Computed values

formula, symmetry, case, theory, remark, result
Me-amd adsorbed on Al/Rh-terminated RhAl(110), -, "Me-amd: N,N'-dimethylacetamidinate", rev-vdW-DF2, -, net Bader charge of the adsorbate -0.65 e; work function change upon adsorption at one adsorbate per 1.01 nm² -1.19 eV; top harmonic vibrational frequency of the adsorbed species 3068 cm^-1
NiSi (nickel silicide), Pnma, "self-supporting film (orientation (010), thickness 1.84 nm), 11 atomic layers, 300 K, current along [100]", DFT (r2SCAN), not checked against measurements, G_ball/W 14.5 G₀/nm; ballistic conductance per unit cross-sectional area 0.610 ×10¹⁵ S/m²; ballistic conductance per area normalized to the bulk value 0.943; conductivity relative to bulk at the same constant relaxation time 0.712
Ir(211) with adsorbed CHC, -, -, rev-vdW-DF2, this method missed its lab check, ΔE_form (ref. CH4(g) and H2(g)) 1.49 eV
low-density a-InGaZnO4 (ρ = 4.75 g/cm³), -, "O atom (bonded to 2 In and 1 Zn; 2.89 Å from the defect) at an O vacancy holding one H (charge -1; as H on metal; the missing O was bonded to 2 In and 1 Ga; nearest metals Ga at 1.6 Å, In at 2.3 Å, Ga at 3.3 Å, In at 3.6 Å and In at 3.7 Å)", HSE06 on r2SCAN geometries, "such values missed their lab check; a learned potential made the glass; metals trap two of the electrons, and in HSE06 such forms are almost never as stable as charge +1", ¹⁷O quadrupole coupling C_Q (eQV_zz/h) 5.11 MHz
isolated neutral O–Ir diatomic system, -, "lowest electronic state found, relative to the separate atoms", scalar-relativistic CCSD(T), not checked against measurements, interaction potential at an internuclear distance of 0.5 Å 915.8 eV; interaction potential at an internuclear distance of 0.6 Å 496.5 eV; interaction potential at an internuclear distance of 0.7 Å 271.6 eV
aluminum adatom on molybdenum (110), -, -, RPBE, the same calculation in r2SCAN+rVV10 missed its lab check on barriers, hopping barrier along the easiest diffusion direction 0.444 eV
model 2 of the a-SiO2/a-InGaZnO4 interface with a nearby O vacancy and added Cl, -, 2.3 Å into the amorphous InGaZnO4 from interface 1, hybrid DFT (HSE06), one site in one model; the defect moves or rebonds away from this site; an unsure charge correction; a lower structure may be missing; not checked against measurements, "energy gain on capture of a free Cl atom (positive if bound), Fermi level at the a-InGaZnO4 valence band maximum -1.09 eV; chlorine binding energy (positive when bound, relative to the free atom) for a midgap Fermi level in amorphous InGaZnO4 0.22 eV; E_b(Cl) at E_F = E_C of a-InGaZnO4 (vs. free Cl atom, E_b > 0 means bound) 1.54 eV"
an isolated pair of neutral Ti and Ir atoms, -, "lowest electronic state found, relative to the separate atoms", scalar-relativistic CCSD(T), "not checked against measurements; lacks spin-orbit coupling, which matters here", interaction potential at an internuclear distance of 1 Å 132.4 eV; interaction potential at an internuclear distance of 1.1 Å 77.88 eV; interaction potential at an internuclear distance of 1.2 Å 44.55 eV; interaction potential at an internuclear distance of 1.3 Å 23.91 eV; interaction potential at an internuclear distance of 1.4 Å 11.26 eV; interaction potential at an internuclear distance of 1.5 Å 3.687 eV
bare W(110) surface, -, "(cyclopentadienyl)tris(dimethylamido)hafnium adsorbed on a full inhibitor layer of 3-hexyne (bound by hexyne → C6H9* + ½ H2; 3.4 per nm²), less one molecule per cell,, 1.48 nm² cell, gas at 10 Pa", transition-state theory on optB88-vdW//r2SCAN+rVV10, not checked against measurements; with estimated vibrations, "log10 of the equilibrium site occupancy (fraction of sites) by the intact molecule at 250 °C, neglecting reactions -8.3"
adsorbed CO on clean GaN(10-10), -, "coverage 1.01 per nm², intact", r2SCAN+rVV10, -, shortest C-Ga bond length between adsorbate and surface 2.00 Å; shortest C-N bond length between adsorbate and surface 1.38 Å; largest C-O bond length change upon adsorption 0.066 Å
gaseous OsOF2⁺, -, "doublet, cation of: difluorooxoosmium", ωB97X-D3(BJ), -, net atomic charge of osmium in the Hirshfeld scheme 1.05 e; net atomic charge of oxygen in the Hirshfeld scheme 0.02 e; Hirshfeld charge on each F atom -0.04 e; net Hirshfeld spin population at the Os site 0.85; net Hirshfeld spin population at the O site -0.08; Hirshfeld spin population ρ_spin of each F 0.12
reaction RhCp(CO)2* → Rh(CO)2* + (Cp)* on Rh(111) precovered with 5.1 O per nm², -, 1.57 nm² cell, optB88-vdW//rev-vdW-DF2, the same calculation in rev-vdW-DF2 missed its lab check on clean surfaces' barriers; a lower path may have been missed; DFT didn't follow the whole path, "E_TS − E_IS, with the adsorbed reactant as initial state 1.41 eV; TS energy vs. gas-phase reactant -1.36 eV"
isolated slab with 5 metal-atom layers built from bulk ferroelectric Pca21 ZrO2 in the (111) orientation, -, "polar axis c, with 2 × (O replaced by NH) on each face per 46 Å² cell", r2SCAN+rVV10, not checked against measurements; sensitive to the arrangement of H; the k-mesh can miss a band edge, "electron affinity (EA) based on the bulk conduction band edge, on the face with positive polarisation charge 1.09 eV; electron affinity from the bulk CBM at the negative polar surface 2.49 eV"
amorphous Ta2O5 film surface with an areal OH density of 4.7/nm², -, "reaction C5H13O3Si* + H2O → C5H14O3Si + OH* at a full inhibitor layer of trimethoxy(propyl)silane (bound by Si(nPr)(OMe)3 + H* → SiC5H13O2* + CH4O; 1.6 per nm²), 1.27 nm² cell", ωB97M-V//r2SCAN+rVV10, r2SCAN+rVV10 missed its lab check on layers' densities and losses; one patch of a glass that a learned potential made; the slab has a lower form, E_a from the adsorbed state 1.21 eV; TS energy relative to separated reactants 0.71 eV; energy of the adsorbed products relative to the separated reactants 0.08 eV; reaction energy from the separated reactants to the separated products 1.59 eV; energy of desorption of the volatile product 1.51 eV
diamond cubic Si, -, "complex of an O interstitial defect and a substitutional Sb impurity, charge +1, C1 but nearly Cs symmetry, atom: the defect's O, with 2 Si as neighbours", DFT (r2SCAN), -, Einstein frequency along the stiffest axis (all other atoms fixed) 1049 cm^-1; Einstein wavenumber along the intermediate principal axis (all other atoms fixed) 152 cm^-1; lowest vibrational wavenumber from the single-atom partial Hessian (all other atoms frozen) 122 cm^-1
gas-phase CF3 elimination from Sb(CF3)⁺ leaving bare Sb⁺, -, -, ωB97M-V//ωB97X-D3(BJ), not checked against measurements; an atom's spin-orbit lowering may be too small, fragmentation energy at 0 K 1.73 eV
a free-standing (001) film of 6 cation layers cut from polar orthorhombic (Pca21) HfO2, -, "polar axis c, 1×2 cell, with 2 × (OH⁻ added on the positive face and H⁺ added on the negative face), doped with 2 Nd for Hf and 1 O vacancy per 52 Å² cell, dopants in the outermost cation layer at the polarization's negative face", PBEsol on r2SCAN+rVV10 geometries, not checked against measurements, solution energy (taking up hexagonal Nd2O3 and giving off monoclinic HfO2) -0.602 eV per Nd
gaseous InEt2(hmds), -, name: (bis(trimethylsilyl)amido)diethylindium (INCA-1), binary-encounter-Bethe (BEB) theory on Hartree-Fock orbitals with an ωB97M-V threshold, not checked against measurements, Maxwell-averaged electron ionisation rate coefficient ⟨σv⟩ at T_e = 2 eV 9.6e-16 m³/s; Maxwell-averaged electron ionisation rate coefficient ⟨σv⟩ at T_e = 3 eV 7.5e-15 m³/s; Maxwell-averaged electron ionisation rate coefficient ⟨σv⟩ at T_e = 5 eV 5e-14 m³/s; Maxwell-averaged electron ionisation rate coefficient ⟨σv⟩ at T_e = 10 eV 2.7e-13 m³/s
"ZrO2:Sc (Pca2₁, 6.25% cation-site substitution, 1.56% of O sites vacant for charge balance)", -, "(111) film at +2% biaxial strain, one quasi-random Zr30Sc2O63 cell", r2SCAN+rVV10, not checked against measurements, unit-cell dimension a 5.303 Å; b-axis lattice constant 5.096 Å; c lattice parameter 5.130 Å
charge-compensated Y/Ga co-doped polar orthorhombic ZrO2 (Pca2_1) with Y on 3.12% and Ga on 3.12% of cation sites and vacancies on 1.56% of O sites, -, "stress-free, one quasi-random Zr30YGaO63 cell, uniform polarization reversal with oxygen crossing the cation planes, through Pbcm", HSE06 on r2SCAN+rVV10 geometries, -, calculated bandgap (at the transition state) 4.96 eV
TiN (titanium nitride), Fm-3m, "boron trapped by the titanium vacancy, B next to 3 N", DFT (r2SCAN), "rough, from a coarse k-mesh", relaxation volume -0.4 Å^3
Si0.5Ge0.5(100)-(2×1) with its dimer atoms each bearing one F, -, "etch step (*Ge)(*Si)SiF2 + HF(g) → (*Si)SiF3 + *GeH (HF breaking the Si-Ge back bond; once the site has reacted with 1 F2), at a site where one Si atom starts bonded to F at 1.59, F at 1.59, Si at 2.34, Ge at 2.38 Å, 1.22 nm² cell", HSE06-D3(BJ)//r2SCAN+rVV10, not checked against measurements; one random arrangement of the alloy, E_ads of the reactant prior to reaction (more negative = stronger binding) -0.42 eV; ΔE from the separated reactants to the product -0.84 eV
isolated neutral C–W diatomic system, -, "lowest electronic state found, relative to the separate atoms", scalar-relativistic ωB97M-V, not checked against measurements, interaction potential at an internuclear distance of 0.2 Å 7057.5 eV; interaction potential at an internuclear distance of 0.25 Å 4297.7 eV; interaction potential at an internuclear distance of 0.3 Å 2801.3 eV; interaction potential at an internuclear distance of 0.35 Å 1890.9 eV; interaction potential at an internuclear distance of 0.4 Å 1307.7 eV; interaction potential at an internuclear distance of 0.45 Å 927.8 eV
the gas-phase dissociation AlCl(OH2) → Al(OH2) + Cl, -, -, CCSD(T)//ωB97X-D3(BJ), not checked against measurements; a structure keeps a stray imaginary mode, ΔE_diss(0 K) 5.13 eV
"Si2H6 on fluorinated wurtzite ZnO(10-10), surface F density 11.9 × 10¹⁴ cm⁻²", -, "coverage 0.75 per nm², reacted: split into SiH3 (on F) and SiH3 (on O), 1 Si-Si bond opened", r2SCAN+rVV10, "not checked against measurements; electrons probably enter the slab's conduction band, so it's sensitive to the cell and method; the surface is metastable, as it has a lower form; other products may be lower", reactive adsorption energy from the gas (negative if exothermic) -1.22 eV
Ag, Fm-3m, r2SCAN structure, r2SCAN + Boltzmann transport with a constant mean free path, this method missed its lab check, weak-field ordinary Hall coefficient at 295 K -0.716 ×10⁻¹⁰ m³/C
complexation equilibrium [Zn(H2O)6]²⁺ + C6H5O3⁻ ⇌ [Zn(C6H5O3)(H2O)4]⁺ + 2 H2O in water, -, "ligand, in any protonation state: maltolate", PBE0-D3(BJ)/SMD//B3LYP-D4 with no outer waters, the same calculation in ωB97M-V/SMD missed its lab check; the method's mean absolute error on like measurements is 8.8 log units, binding constant expressed as log10 K at 25 °C 14.7
the aqueous oxidation of the Si-Si bond of Si(SiH3)2(OH)-SiH3 (a cluster model of silicon) by HO2⁻, -, "4 further explicit waters, etchant at 1 mol/L, multistep oxidation", ωB97M-V/C-PCM//B3LYP-D4, this method missed its lab check; the change with temperature is unreliable, log10 of the Eyring rate constant per bond (s⁻¹) at 80 °C and 1 M etchant 7.5
Pd2Si (palladium silicide), P-62m, "self-supporting film (orientation (11-20), thickness 0.32 nm), 5 atomic layers, unlike faces with the top one Pd-terminated and cut 0.44 Å above the next Pd layer, 300 K, current along [0001]", DFT (r2SCAN), not checked against measurements, ballistic conductance per width G/W at -0.2 eV relative to the Fermi level 2.62 G₀/nm; ballistic conductance per width G/W at -0.1 eV relative to the Fermi level 2.35 G₀/nm; ballistic conductance per width G/W at +0.1 eV relative to the Fermi level 1.60 G₀/nm; ballistic conductance per width G/W at +0.2 eV relative to the Fermi level 2.09 G₀/nm
(101) face of alpha-cristobalite SiO2 carrying 4.9 hydroxyls per square nanometre as single silanols, -, "O atom (in CHCl3MoO2; bonded to C and Mo; accepting an H bond from O; one of 2 alike) of the adsorbed product of the step O-MoCl4* + HCOOH → O-MoCl3(O2CH)* + HCl (earlier: MoCl5 binds at O-H and loses Cl as HCl), coverage 0.61 per nm²", r2SCAN on r2SCAN+rVV10 geometries, the product may have lower forms, "O Bader charge (ground state) -1.17 e; final-state partial charge on O from Bader analysis, including the charge of the core hole -0.70 e; Bader electrons gained by the adsorbate upon core-hole creation (overestimates the charge transfer) 0.14; max–min spread in initial-state O 1s chemical shifts among like atoms 0.26 eV"
"SrTiO3 perovskite (1 Y replacing Ti, 1 H interstitial, 4-f.u. cell)", -, "lowest arrangement found, stress-free, space group P1, pseudocubic axes a ≤ b ≤ c", r2SCAN+rVV10, not checked against measurements, "length of lattice vector a 3.901 Å; b-axis length 3.981 Å; unit cell parameter c 4.151 Å; volume per f.u. 64.46 Å^3; average inter-octahedral bond angle at the shared anions 163.8 °; largest deviation of α, β or γ from 90° 0.4 °"
P in place of one Si atom in the top plane of the Si-terminated hexagonal MoSi2(10-11) surface, -, -, RPBE on rescaled rev-vdW-DF2 geometries, the same calculation in rev-vdW-DF2 missed its lab check on pure metals, "E_form(P_Si) with respect to PH3(g) − 3/2 H2(g) and solid Si -0.58 eV; solute segregation energy (zero at the corresponding site 4.5 Å deep, negative where this site is more stable) -1.02 eV"